1. gaseous SbMe3: PBE0-D3(BJ) magnitude of the dipole moment 0.66 D, energy of the highest occupied molecular orbital -6.41 eV, calculated frontier orbital energy gap 6.23 eV, zero-point vibrational energy 284.7 kJ mol⁻¹, standard molar entropy at 298 K 355 J/(mol K), harmonic wavenumber of the most intense infrared absorption 827 1/cm
2. free pair of neutral potassium and indium atoms, lowest electronic state located, positive if the negative end points away from In: scalar-relativistic r²SCAN permanent dipole moment (PDM) at R = 1.2 Å -5.94 D, permanent dipole moment (PDM) at R = 1.3 Å -6.51 D, permanent dipole moment (PDM) at R = 1.4 Å -6.86 D, permanent dipole moment (PDM) at R = 1.5 Å -7.05 D, permanent dipole moment (PDM) at R = 1.6 Å -7.12 D, permanent dipole moment (PDM) at R = 1.8 Å -7.11 D
3. free pair of neutral helium and lanthanum atoms, lowest electronic state located, positive if the negative end points away from La: scalar-relativistic r²SCAN permanent dipole moment (PDM) at R = 0.35 Å 2.63 D, permanent dipole moment (PDM) at R = 0.4 Å 2.85 D, permanent dipole moment (PDM) at R = 0.45 Å 2.59 D, permanent dipole moment (PDM) at R = 0.5 Å -0.56 D, permanent dipole moment (PDM) at R = 0.6 Å -0.67 D, permanent dipole moment (PDM) at R = 0.7 Å -0.15 D
4. free pair of neutral palladium and xenon atoms, lowest electronic state located, positive if the negative end points away from Xe: scalar-relativistic r²SCAN permanent dipole moment (PDM) at R = 1.4 Å -1.60 D, permanent dipole moment (PDM) at R = 1.5 Å -1.77 D, permanent dipole moment (PDM) at R = 1.6 Å -1.77 D, permanent dipole moment (PDM) at R = 1.8 Å -1.45 D, permanent dipole moment (PDM) at R = 2 Å -0.95 D, permanent dipole moment (PDM) at R = 2.2 Å -0.45 D
5. gaseous Zr(thd)3(NO3), from the crystal with space group P-1, 2 formula units per primitive cell, hypothetical packing copied from the Hf analogue, an ordered model of a disordered crystal: rev-vdW-DF2 net dipole moment 5.11 D, average Zr–O bond length 2.202 Å
6. gaseous [InH2Cl]2: PBE0-D3(BJ) magnitude of the dipole moment 0.01 D, energy of the highest occupied molecular orbital -8.32 eV, calculated frontier orbital energy gap 7.03 eV, zero-point vibrational energy 73.6 kJ mol⁻¹, standard molar entropy at 298 K 389 J/(mol K), harmonic wavenumber of the most intense infrared absorption 1900 1/cm
7. an isolated pair of neutral Be and La atoms, lowest electronic state found, positive if the La end is positive: scalar-relativistic r²SCAN permanent dipole moment (PDM) at R = 0.4 Å 2.04 D, permanent dipole moment (PDM) at R = 0.45 Å 4.54 D, permanent dipole moment (PDM) at R = 0.5 Å 3.07 D, permanent dipole moment (PDM) at R = 0.6 Å -1.42 D, permanent dipole moment (PDM) at R = 0.7 Å -0.22 D, permanent dipole moment (PDM) at R = 0.8 Å 1.15 D
8. gaseous SnF4(OMe2), name: (dimethyl ether)tetrafluorotin: ωB97M-V without VV10//ωB97X-D3(BJ) magnitude of the dipole moment 6.30 D
9. gaseous GeCl2(NCMe), name: (acetonitrile)dichlorogermanium: ωB97M-V without VV10//ωB97X-D3(BJ) magnitude of the dipole moment 7.07 D
10. free pair of neutral gallium and germanium atoms, lowest electronic state located, positive if the negative end points away from Ge: scalar-relativistic r²SCAN permanent dipole moment (PDM) at R = 1.2 Å -0.21 D, permanent dipole moment (PDM) at R = 1.3 Å -0.38 D, permanent dipole moment (PDM) at R = 1.4 Å -0.53 D, permanent dipole moment (PDM) at R = 1.5 Å -0.67 D, permanent dipole moment (PDM) at R = 1.6 Å -0.80 D, permanent dipole moment (PDM) at R = 1.8 Å -1.00 D
11. free pair of neutral cesium and platinum atoms, lowest electronic state located, positive if the negative end points away from Pt: scalar-relativistic r²SCAN permanent dipole moment (PDM) at R = 1.5 Å -3.69 D, permanent dipole moment (PDM) at R = 1.6 Å -3.95 D, permanent dipole moment (PDM) at R = 1.8 Å -4.61 D, permanent dipole moment (PDM) at R = 2 Å -5.31 D, permanent dipole moment (PDM) at R = 2.2 Å -6.01 D, permanent dipole moment (PDM) at R = 2.4 Å -6.69 D
12. gaseous IrH(CH3O)(EtCp): ωB97X-D3(BJ) permanent electric dipole moment (μ) 2.93 D
13. gaseous OH: ωB97X-D3(BJ) permanent electric dipole moment (μ) 1.75 D
14. free pair of neutral iron and cadmium atoms, lowest electronic state located, positive if the negative end points away from Cd: scalar-relativistic r²SCAN permanent dipole moment (PDM) at R = 2.2 Å -0.26 D, permanent dipole moment (PDM) at R = 2.4 Å -0.16 D, permanent dipole moment (PDM) at R = 2.6 Å 0.50 D
15. gaseous SnCl4, name: tin tetrachloride: ωB97M-V without VV10//ωB97X-D3(BJ) magnitude of the dipole moment 0.01 D
16. an isolated pair of neutral Ar and Cr atoms, lowest electronic state found, positive if the Cr end is positive: scalar-relativistic r²SCAN permanent dipole moment (PDM) at R = 1.1 Å 1.13 D, permanent dipole moment (PDM) at R = 1.2 Å 1.23 D, permanent dipole moment (PDM) at R = 1.3 Å 1.00 D, permanent dipole moment (PDM) at R = 1.4 Å 0.60 D, permanent dipole moment (PDM) at R = 1.5 Å 0.08 D, permanent dipole moment (PDM) at R = 1.6 Å -0.60 D